Calculated properties

Sb₃TeS (#10) (1/1 superlattice) was studied in SCAN, where its electronic density of states near the Fermi level (within about 0.4 eV) equals 0.414 states/eV per atom.